Simulation summary

DFT-r2SCAN predicts that BaLi2Ge [Pmmn] has a density of 3.71 g/cm³, an energy above competing phases of -22 meV/atom, a cohesive energy of 2.74 eV/atom and a states at Fermi level of 0.08 per eV per atom. DFT-PBEsol gives Ta3Hf3SiAs2 [P-62m] a density of 13.39 g/cm³ and a states at Fermi level of 1.23 per eV per atom. r2SCAN+rVV10 gives Au2P3 [C2/m] a density of 8.54 g/cm³, an energy above competing phases of -56 meV/atom, a cohesive energy of 3.80 eV/atom and a states at Fermi level of 0.02 per eV per atom. rev-vdW-DF2 predicts that TaI2F7 [C2/c] has a density of 4.49 g/cm³ and an energy above competing phases of 143 meV/atom. r2SCAN+rVV10 gives TaHgS2 [Pbcm] a density of 8.62 g/cm³, an energy above competing phases of -16 meV/atom, a cohesive energy of 4.73 eV/atom and a states at Fermi level of 0.46 per eV per atom. DFT-r2SCAN gives Sn4Mo3Y2 [Immm] a density of 7.60 g/cm³, an energy above competing phases of 141 meV/atom, a cohesive energy of 4.53 eV/atom and a states at Fermi level of 0.66 per eV per atom. r2SCAN+rVV10 gives Sn2Cs3Br9 [Pnma] (treated as non-magnetic) a density of 4.48 g/cm³ and a cohesive energy of 3.03 eV/atom. DFT-r2SCAN predicts that Cd2CuMg2P3 [Imm2] has a density of 4.37 g/cm³ and a cohesive energy of 2.81 eV/atom. r2SCAN+rVV10 gives YSn4O(PO4)3 [P63] a density of 4.94 g/cm³, an energy above competing phases of 84 meV/atom and a cohesive energy of 5.41 eV/atom. DFT-r2SCAN gives NpLi5O6 [P3112] a density of 5.38 g/cm³, an energy above competing phases of -11 meV/atom and a cohesive energy of 4.90 eV/atom. r2SCAN+rVV10 gives Hg5Mg4Ba [R-3m] a density of 8.54 g/cm³, an energy above competing phases of 14 meV/atom, a cohesive energy of 1.66 eV/atom and a states at Fermi level of 0.43 per eV per atom. rev-vdW-DF2 gives HfGeTe [P4/nmm] a density of 9.86 g/cm³, an energy above competing phases of -38 meV/atom and a states at Fermi level of 0.14 per eV per atom. Experiment gives it a density of 9.88 g/cm³ (tetragonal, X-ray density). r2SCAN+rVV10 gives TaScMg2O6 [R3] a density of 5.65 g/cm³, an energy above competing phases of 14 meV/atom and a cohesive energy of 6.65 eV/atom. DFT-r2SCAN gives As2Se3 [R-3m] a density of 5.35 g/cm³, an energy above competing phases of 63 meV/atom and a cohesive energy of 2.74 eV/atom. Measurements on As2Se3 (amorphous) find a density of 4.62 g/cm³ (290 K). Measurements on As2Se3 (phase not stated) find a cohesive energy of 2.93 eV per atom (heats of formation). DFT-r2SCAN predicts that tI-Sn5ZnNa2 has a density of 5.15 g/cm³ and a cohesive energy of 2.66 eV/atom. r2SCAN+U predicts that MnLi2F5 [C2/m] has a density of 3.09 g/cm³ and an energy above competing phases of 34 meV/atom. r2SCAN+rVV10 gives AuCs2F [Cmcm] a density of 5.86 g/cm³ and a cohesive energy of 3.14 eV/atom. DFT-r2SCAN predicts that TiOF [Pmn21] has a density of 3.96 g/cm³, an energy above competing phases of 34 meV/atom and a cohesive energy of 6.15 eV/atom. Experimentally, TiOF (rutile, P42/mnm) has a density of 4.22 g/cm³ (X-ray density, X-ray cell). r2SCAN+rVV10 gives InLiBr4 [I-4] a density of 3.92 g/cm³, an energy above competing phases of 45 meV/atom and a cohesive energy of 2.90 eV/atom. DFT-r2SCAN predicts that PdBeLa2O6 [R-3] has a density of 7.23 g/cm³, an energy above competing phases of 96 meV/atom and a cohesive energy of 5.82 eV/atom. rev-vdW-DF2 gives MoI4F2 [I4/mmm] a density of 4.77 g/cm³, an energy above competing phases of 97 meV/atom and a states at Fermi level of 0.46 per eV per atom. r2SCAN+rVV10 predicts that Ag3CsSe2 [C2/m] has a density of 6.65 g/cm³, an energy above competing phases of -20 meV/atom and a cohesive energy of 3.15 eV/atom. DFT-r2SCAN gives AlAuYb [Pnma] a density of 10.66 g/cm³, an energy above competing phases of -41 meV/atom, a cohesive energy of 3.83 eV/atom and a states at Fermi level of 0.76 per eV per atom. DFT-PBEsol predicts that Ti4Li2N5 [P-3m1] has a density of 4.63 g/cm³ and a states at Fermi level of 0.30 per eV per atom. r2SCAN+rVV10 predicts that BaAl2TeBr6 [P1] has a density of 3.78 g/cm³, an energy above competing phases of 32 meV/atom and a cohesive energy of 3.62 eV/atom. r2SCAN+rVV10 gives CaCsI3 [I4/mcm] a density of 4.11 g/cm³, an energy above competing phases of 18 meV/atom and a cohesive energy of 3.31 eV/atom. When CaCsI3 (Pnma) is measured, the density is 4.1 g/cm³ (single crystal). DFT-r2SCAN gives PdMg5 [P4/mmm] a density of 3.15 g/cm³, an energy above competing phases of 39 meV/atom, a cohesive energy of 2.36 eV/atom and a states at Fermi level of 0.29 per eV per atom. DFT-r2SCAN predicts that TcTi4 [I4/m] has a density of 5.88 g/cm³, an energy above competing phases of 10 meV/atom, a cohesive energy of 5.25 eV/atom and a states at Fermi level of 1.28 per eV per atom. r2SCAN+rVV10 gives Cu2TlTe2 [I4/mmm] a density of 8.03 g/cm³, an energy above competing phases of -28 meV/atom, a cohesive energy of 3.31 eV/atom and a states at Fermi level of 0.33 per eV per atom. DFT-r2SCAN gives xenotime YPO4 [I41/amd] a density of 4.25 g/cm³, an energy above competing phases of -193 meV/atom and a cohesive energy of 6.45 eV/atom. Experimentally, YPO4 (I41/amd) has a density of 4.25 g/cm³ (xenotime). DFT-r2SCAN predicts that Pt3SbP [P4mm] has a density of 13.37 g/cm³, a cohesive energy of 4.99 eV/atom and a states at Fermi level of 0.591 per eV per atom. DFT-r2SCAN gives GaTi3 [I4/mmm] a density of 5.43 g/cm³.